crystal & space group & method & largest atomic magnetic moment [μB] & magnetization [T] & energetic preference for ferromagnetism over the lowest-lying alternative ordering [meV per magnetic atom] \\
\hline
tetragonal PtGd$_2$BaO$_5$ & P4/mbm, no. 127 & r2SCAN & 6.84 & 0.00 & -3 \\